Calculated properties

Task: estimate the r²SCAN result for Rh7Ir5 in Cmmm.
Answer: states at the Fermi level per eV per atom of its element (Rh 4d) 1.09 and states at the Fermi level per eV per atom of its element (Ir 5d) 0.99

Task: estimate the r²SCAN result for Ga7Pd5Ca in Imm2.
Answer: states at the Fermi level per eV per atom of its element (Ca 3d) 0.27, states at the Fermi level per eV per atom of its element (Pd 4d) 0.28, states at the Fermi level per eV per atom of its element (Ga 4s) 0.052 and states at the Fermi level per eV per atom of its element (Ga 4p) 0.35